Calculated properties

crystal & symmetry & case & method & remark & result \\
\hline
aqueous conversion of [Ce(C3H2O4)2(OH)(H2O)2]²⁻ (distorted pentagonal bipyramidal, doublet, ligand bound by 4 carboxyl O) to [Ce(C3H2O4)2(OH)(H2O)]²⁻ (octahedral, doublet, ligand bound by 4 carboxyl O) & - & balanced by liquid water; ligand, in any protonation state: malonate & r2SCAN-D4/SMD//B3LYP-D4 with no outer waters & not checked against measurements; Ce's f orbital was held fixed, which can move it by several kJ/mol & ΔG° at 25 °C -2.0 kJ mol⁻¹ \\
2×1-reconstructed (100) face of silicon with one hydrogen atom chemisorbed on every dimer atom & - & gain peak (mostly the symmetric C-H stretch of CH3 bonded to C) in the infrared difference spectrum (after less before, reacting groups only, field normal to the surface, 20 cm-1 line width) of the step Si-H* + Hf(NEt2)4 → Si-Hf(NEt2)3* + HNEt2, simulation cell of 1.2 nm² & r2SCAN+rVV10 & not checked against measurements; the product may have lower forms & IR intensity increase ΔI per cell, as one line of the same peak height 24 km/mol \\
bond scission of adsorbed Mo(CO)₅ that gives Mo(CO)₄* and CO* on the Si-terminated (110) surface of Mo₅Si₃ & - & - & rev-vdW-DF2 & this method puts whole depositions too far uphill; a ligand is bound by another atom than usual & reaction energy at infinite separation of the adsorbed species -0.86 eV \\
gas-phase abstraction Ta(N(CH₃)₂)5 + CH₃ → Ta(CH₃NCH₂)(N(CH₃)₂)4 + CH₄ & - & - & ωB97X-D3(BJ) & - & r(C–H) of the reacting bond in the first reactant 1.11 Å; Mayer bond order of the reacting C-H bond in the first reactant 0.95; Hirshfeld partial charge on the Ta atom of the first reactant 0.73 e; Hirshfeld partial charge on C at the reaction center of the first reactant -0.07 e \\
Ga-Zn-O in the amorphous phase (Ga:Zn at. ratio 1:5) & - & Zn atom (bonded to 5 O at 1.97 to 2.44 Å), melt-quench model no. 7, without defects & DFT (r2SCAN) & such values missed their lab check; a learned potential made the glass & QCC C_Q for Zn-67 6.2 MHz; quadrupole asymmetry parameter η 0.75 \\
cubic cobalt monosilicide & No. 198 & one B atom captured by the Si monovacancy, B coordination: 7 Co + 6 Si, vacancy E_f included, B ref.: B₂H₆ with H₂ evolved, Si ref.: pure element & RPBE on rescaled r2SCAN geometries & not checked against measurements & solution energy without ZPE correction 1.72 eV; solution energy E_sol with r²SCAN ZPE 1.34 eV \\
antipolar Pbca-Hf₀.₅Zr₀.₅O₂ with 6.25% of the host cations replaced by barium and 3.12% of the oxygen sites left vacant to compensate & - & epitaxial constraint: polar phase (111), biaxial strain 0%, orientation of lowest energy for this phase, 1 SQS, Hf₁₅Zr₁₅Ba₂O₆₂ & r2SCAN+rVV10 & - & average Bader charge of Ba 1.54 e; average Bader charge of Hf 2.72 e; average Bader charge of Zr 2.68 e; average Bader charge of O -1.35 e \\
4H-silicon carbide & - & complex formed by C-site B and Si-site Mg, hk configuration, Si(h) and C(k) sites, total magnetic moment 1 μ_B for q = 0 and 0 μ_B for q = -1 & r2SCAN + one-dimensional multiphonon theory with HSE06 coupling & one charge is never the lowest (negative U); from an extrapolated curve; near or past the s-wave limit, so it only shows fast capture; such values missed their lab check badly, and real capture can be far faster & direct NMP hole capture cross section, 300 K, charge state -1 2.1e-13 cm² \\
trigonal Ni₂Al₃ & No. 164 & interstitial P, energetically most favorable site, P supplied by PH₃ precursor, H₂ given off & RPBE on rescaled r2SCAN geometries & not checked against measurements & solution energy without ZPE correction 1.09 eV; solution energy E_sol with r²SCAN ZPE 0.91 eV \\
Ga-Zn-O in the amorphous phase (Ga:Zn at. ratio 1:2) & - & Zn atom (bonded to 4 O; 3.32 Å from the defect) at an O vacancy (charge +2; the missing O was bonded to 1 Ga and 3 Zn; nearest metals Zn at 2.3 Å, Zn at 2.8 Å, Zn at 3.3 Å, Zn at 3.3 Å and Zn at 3.6 Å) & DFT (r2SCAN) & such values missed their lab check; a learned potential made the glass; includes a lasting rearrangement of the glass & QCC C_Q for Zn-67 21.4 MHz; quadrupole asymmetry parameter η 0.68 \\
the gas-phase abstraction B(CH3)3 + Br → B(CH2)(CH3)2 + HBr & - & - & PW6B95-D3(BJ)//ωB97X-D3(BJ) & the same calculation in ωB97M-V missed its lab check on activation energies; the saddle lies below the separated products & enthalpic barrier at 298 K from infinitely separated reactants along the doublet reaction path 24.8 kJ mol⁻¹ \\
β-Si₃N₄(0001) surface with 6.0 NH₂/nm² and 6.0 NH/nm² & - & reaction Fe(CO)5 → Fe(CO)4* + CO (neutral ligand's displacement), surface supercell of 1.50 nm² & transition-state theory on RPBE//r2SCAN+rVV10 & not checked against measurements & base-10 logarithm of the per-site rate (s⁻¹, per free site) of barrier crossing from the gas at 1 Torr and 100 °C -25.6; base-10 logarithm of the per-site rate (s⁻¹, per free site) of barrier crossing from the gas at 1 Torr and 200 °C -19.9; base-10 logarithm of the per-site rate (s⁻¹, per free site) of barrier crossing from the gas at 1 Torr and 300 °C -16.1; base-10 logarithm of the per-site rate (s⁻¹, per free site) of barrier crossing from the gas at 1 Torr and 400 °C -13.4 \\
α-cristobalite SiO₂(101) surface with 4.9 single silanol groups per nm² & - & band of the O-H stretch of weakly hydrogen-bonded OH bonded to Si (one mode per cell) at the reacting site before the step Hf-O-H* + SiMe3(NMe2) → Hf-O-SiMe3* + HNMe2 (earlier: HfCl4 binds at O-H and loses Cl as HCl, then H2O replaces the grafted group's Cl with OH, releasing HCl (three times)), simulation cell of 1.6 nm² & rev-vdW-DF2 & such values missed their lab check in r2SCAN+rVV10 & harmonic frequency 3530 cm-1 \\
the reaction Me-amd* + NH3* → HMe-amd* + NH2* on Co(0001) & - & HMe-amd: N,N'-dimethylacetamidine, Me-amd: N,N'-dimethylacetamidinate & harmonic transition-state theory on r2SCAN+rVV10//rev-vdW-DF2 & the same calculation in rev-vdW-DF2 missed its lab check on barriers & lg(kf/s⁻¹) at 200 °C, site-normalised, unit coverages 1.5; lg(kf/s⁻¹) at 300 °C, site-normalised, unit coverages 3.2; lg(kf/s⁻¹) at 400 °C, site-normalised, unit coverages 4.3; log10 kb (s⁻¹ per site, unit coverages) at 300 °C 7.4 \\
Al–O bond cleavage in AlCl₂(H₂O)-OAl(OH)₂(H₂O) (a cluster model of Al₂O₃) by HCl in aqueous solution & - & pathway with the new ligand coordinating to the metal first, 3 additional explicit waters, preformed etchant complex at 1 mol/L & LC-ωPBE-D3(BJ)/SMD//B3LYP-D4 & this method missed its lab check; the metal has fewer neighbors than in many solids, so may react far more easily than its film; the metal may hold too few waters; ωB97M-V's barriers on metals are below measured ones; forms with a further bridge, which can be much lower, were left out & Gibbs free energy of activation ΔG‡ at 25 °C for the greatest climb from the reactants or any previously reached minimum 62.7 kJ mol⁻¹; common logarithm of the transition-state theory (TST) rate per bond per second with 1 molar pre-associated etchant at 25 °C 1.8 \\
InGaZnO₄ quenched into the amorphous state at 270 K ps⁻¹ & - & Ga atom (neighbours O at 1.86, 1.86, 1.88, 2.09 and 2.14 Å; nearest metal Ga at 3.22 Å; 6.81 Å from the defect) at an O vacancy holding one H (charge 0; as H on metal; the missing O was bonded to 1 In and 2 Ga; nearest metals Ga at 1.7 Å, Ga at 1.7 Å, Zn at 2.9 Å, In at 3.4 Å and Zn at 3.5 Å) & LAK on r2SCAN geometries & not checked against measurements; a learned potential made the glass; the isotropic part lacks core polarization; this form is never the stable one in HSE06 & ⁶⁹Ga isotropic hyperfine coupling constant 48.0 MHz; smallest-magnitude principal value of the ⁶⁹Ga hyperfine tensor 45.9 MHz; intermediate-magnitude principal component of the gallium-69 hyperfine interaction 46.0 MHz; ⁶⁹Ga hyperfine coupling Azz (largest-magnitude principal value) 52.1 MHz \\